{"compound": "D019 titanium trialuminide", "system": "neutral Ti(Al), supercell of 48 atoms, under titanium-rich conditions", "method": "DFT-PBEsol", "formation enthalpy [eV]": -0.58}
{"compound": "lithium niobate-type zinc metagermanate", "method": "hybrid DFT (HSE06)", "calculated bandgap energy [eV]": 3.71}
{"compound": "Pd2AuAgSn4", "space_group": "P2/m", "system": "neutral V(Sn) (next to 2 Ag, 1 Au and 3 Pd), 32-atom host supercell", "method": "r2SCAN+SOC", "DOS within ~0.4 eV of EF [states/eV per atom]": 0.398}
{"compound": "K2NiF4-type dicalcium silicate", "system": "Ti(Ca), 1 of 10 replaced", "method": "hybrid DFT (HSE06)", "remark": "doubtful: it includes the strain energy of another functional's geometry", "substitution energy E_sub [eV]": 2.66}
{"compound": "SrCrF5", "space_group": "C2/c", "system": "Cl substituting for F (site 3 of 3), 1 in 20", "method": "DFT (r2SCAN)", "unit cell dimension a [Å]": 9.511, "b-axis length [Å]": 6.635, "cell length c [Å]": 7.645, "mean distance between the dopant and the closest atom [Å]": 2.313, "relative change in volume per atom [%]": -0.266}
{"compound": "Zr2AuGe2", "space_group": "P4/mbm", "method": "PET-OMat-S (machine-learned potential)", "remark": "without LO-TO splitting", "top zone-centre optical mode [cm^-1]": 267}
{"compound": "Y3PBi2", "space_group": "P-3m1", "system": "(10-10) surface, 3.6 Å film", "method": "DFT (r2SCAN)", "remark": "doubtful: it includes the strain energy of another functional's geometry", "γ_surf [J m⁻²]": 1.17}
{"compound": "Sr4PbS5(100) surface", "space_group": "I4/mmm", "system": "4.2 Å slab", "method": "DFT-PBEsol", "valence band maximum below the vacuum level [eV]": 4.60}
{"compound": "Ti3HfCN3", "space_group": "Amm2", "system": "Zr(Ti) (next to 1 C and 5 N), 16.7% Zr doping", "method": "DFT (r2SCAN)", "DOS within ~0.4 eV of EF [states/eV per atom]": 0.341}
{"compound": "Se (selenium)", "space_group": "P2_12_12_1", "system": "neutral V(Se) (site 4 of 4), 32-atom host supercell", "method": "HSE06+D3(BJ)", "calculated widest DOS gap near the Fermi level EF [eV]": 2.228, "calculated gap between the highest occupied and lowest unoccupied levels [eV]": 2.228, "experiment": "undoped Se (P3121): band gap = 1.86 eV"}
{"compound": "Ba2MgSn6(11-20) surface", "space_group": "P-3m1", "system": "6.9 Å slab", "method": "v2-sregTM", "workfunction [eV]": 3.85}
{"compound": "CuIn2S2Se2", "space_group": "C2", "system": "neutral S vacancy, 35-atom cell", "method": "DFT (r2SCAN)", "mean outward NN displacement Δr around the defect [Å]": 0.793, "max. displacement of host atoms [Å]": 0.906}
{"compound": "Ba2Hf2ZrO8", "space_group": "C2/m", "method": "r2SCAN+rVV10", "remark": "doubtful: it includes the strain energy of another functional's geometry", "formation energy per atom [eV per atom]": -3.69}
{"compound": "Ti2Ag2Cu2AlGa", "space_group": "P-4m2", "method": "DFT (LDA)", "remark": "doubtful: the cells may differ in a second way, such as a distortion that only some of them made, so their differences needn't come from the stated change", "DOS within ~0.4 eV of EF [states/eV per atom]": 0.603}
{"compound": "Y3Zr2N4", "space_group": "P-3m1", "system": "neutral N vacancy (site 1 of 2), 36-atom cell", "method": "r2SCAN-L", "DOS within ~0.4 eV of EF [states/eV per atom]": 0.447}
{"compound": "Hf3Pd2NiGaAl2", "system": "(010)-oriented slab, approximately 12 Å in thickness, {10-10}-oriented with respect to the parent hexagonal axes", "method": "vdW-DF-cx", "DOS within ~0.2 eV of EF [states/eV per atom]": 0.628}
{"compound": "FeCoSn4", "space_group": "I422", "system": "neutral V(Sn), 24-atom host supercell", "method": "hybrid DFT (HSE06)", "DOS within ~0.4 eV of EF [states/eV per atom]": 0.329, "spin polarization P close to the Fermi level [%]": -1.14, "maximum local spin moment [Bohr magnetons]": 2.979}
{"compound": "NbMo2(10-10) surface", "space_group": "P-3m1", "system": "15.5 Å slab", "method": "mBEEF", "remark": "doubtful: it includes the strain energy of another functional's geometry", "γ_surf [J m⁻²]": 2.87}
{"compound": "Sc2NiAl", "space_group": "Pmm2", "system": "neutral Ni vacancy, 32-atom cell", "method": "DFT-PBEsol", "DOS within ~0.4 eV of EF [states/eV per atom]": 0.690}
{"compound": "Ta2WMo", "space_group": "P4/mmm", "system": "(110) surface, 4.5 Å film", "method": "DFT (r2SCAN)", "workfunction [eV]": 4.65}
{"compound": "Nb2Ru(001) surface", "space_group": "I4/mmm", "system": "19.1 Å slab", "method": "DFT (LDA)", "remark": "doubtful: it includes the strain energy of another functional's geometry", "γ_surf [J m⁻²]": 3.44}
{"compound": "InGa4AlP6", "space_group": "Pmm2", "method": "DFT (r2SCAN)", "unit cell dimension a [Å]": 3.904, "b-axis length [Å]": 3.907, "cell length c [Å]": 16.64}
{"compound": "KB3S5", "space_group": "P1", "system": "Ga(B) (site 2 of 3), 1 of 12 replaced", "method": "hybrid DFT (HSE06)", "remark": "doubtful: it includes the strain energy of another functional's geometry", "substitution energy E_sub [eV]": -0.18}
{"compound": "ordered MoS1.5Te0.5", "space_group": "C2/m", "system": "nanosheet, thickness 1 layer", "method": "rVV10", "calculated lowest direct band-gap energy E_dir [eV]": 1.404}